compound, symmetry, case, method, remark, result
Mo6PtCu, Pm-3, -, hybrid DFT (HSE06), -, electronic DOS in a window of about ±0.2 eV centered on the Fermi energy 0.585 states/eV per atom
Ti4GaSi, #97, -, DFT (r2SCAN), without LO-TO splitting, ω_max(Γ) 397 cm⁻¹
Hg2Cd4TeSSe4, #8, -, Stillinger-Weber (force field), -, bulk modulus B 52 GPa
NiFeSe2, #115, -, r2SCAN+rVV10, not the ground state, magnetic moment 0.85 Bohr magnetons per atom
Sc3HfSn2N2, P3m1, -, DFT-PBEsol, -, mean atomic volume 16.4 Å³ per atom
Cs3Br2I, P-3m1, -, SevenNet-0 (machine-learned potential), -, C44 6.79 GPa; Poisson's ratio (Voigt–Reuss–Hill average) 0.390; polycrystalline longitudinal elastic wave velocity vl 2.035 km s⁻¹; transverse acoustic velocity vT in polycrystalline form 0.863 km s⁻¹; Debye temperature from elastic wave velocities 77.19 K
Ba4NiPt, #10, -, hybrid DFT (HSE06), -, calculated bandgap energy 0.00 eV
LuAl, #221, +1.6% strain applied along the [001] axis, DFT-PBEsol, -, electronic DOS in a window of about ±0.2 eV centered on the Fermi energy 0.405 states/eV per atom; average band velocity magnitude at EF 6.348 10⁵ m/s; strain energy per atom 0.490 meV per atom; uniaxial stress (tension positive) 0.476 GPa
V2Ni, #164, -, DFT-PBEsol, -, calculated bandgap energy 0.00 eV
K2Ba2GaBO6, Cm, -, HLE16, doubtful, hole eff. mass (directional harmonic avg.) 9.069 m_e
NaPVO4, #82, -, DFT (r2SCAN), -, ΔEf -2.22 eV per atom
Ca2AlNO2, #36, -, hybrid DFT (HSE06), -, electron band mass 0.37 m_e
Ta2WAl3, R-3m, on the lattice of Hf2WAl3, optB86b-vdW, -, electronic DOS in a window of about ±0.2 eV centered on the Fermi energy 0.687 states/eV per atom
RbScC2O6, R-3, -, SevenNet-0 (machine-learned potential), without LO-TO splitting, ω_max(Γ) 1361 cm⁻¹
ordered Mg0.6Zn0.4Se, #12, -, DFT-PBEsol, -, ΔEf -0.90 eV per atom
wurtzite CdSe, P63mc, -2% biaxial strain in the (10-10) plane, DFT (LDA), -, lowest q = 0 optical phonon frequency ν_opt (minus sign if imaginary) 29.39 cm⁻¹